Ca4OS3 (Pmn21) | BLYP | atomic volume 26.6 A^3/atom